Computed values

crystal & space group & system & functional & electron affinity χ [eV] \\
\hline
AgHgSI (0 1 0) & P2_12_12_1 & 7.6 Å thick film & DFT (r2SCAN) & 3.89 \\
Rb2LiAlH6 & Fm-3m & (110) surface, 8.4 Å film & DFT (r2SCAN) & 1.91 \\
CdSbO2Cl & P21/m & (110) surface, 6.6 Å film & DFT (LDA) & 4.24 \\
Hf2ZrTiS8 & Pm & sheet, 1 layer & HSE06+D3 & 5.29 \\